First-principles data

[LAK with a full core hole on r²SCAN geometries] amorphous InGaZnO4 of low density (5.53 g/cm³), O atom (neighbours Ga at 1.85 Å (which has 4 O), Zn at 1.93 Å (4 O), In at 2.11 Å (5 O), Zn at 2.41 Å (5 O)), defect-free, quenched sample 2, 1 eV broadening, energy scale calibrated to ZnO's measured peak (remark: such values missed their lab check; a learned potential made the glass): onset of the O K-edge absorption (where the cross-section reaches 0.25 Mb) = 532.04 eV, centroid of the O K-edge absorption (over 528 to 548 eV) = 538.64 eV, peak energy of the O K-edge absorption (1st of 3 peaks) = 533.5 eV, peak energy of the O K-edge absorption (2nd of 3 peaks) = 536.5 eV, peak energy of the O K-edge absorption (3rd of 3 peaks) = 540.0 eV